First-principles data

We ran the RPA on a reaction (on r²SCAN's orbitals) on K2MgH4 [I4/mmm, tetragonal] (reaction: release_H2) and found that its ΔE_RPA for H2 evolution is 1.25 eV per molecule.
When LaYH4 [I41/amd, tetragonal] (reaction: release_H2) is calculated with the RPA on a reaction (on r²SCAN's orbitals), the ΔE_RPA for H2 evolution is 1.89 eV per molecule.